AgMnMo2O8 (P2/c) | PBE+U | net magnetic moment 0.33 μB per atom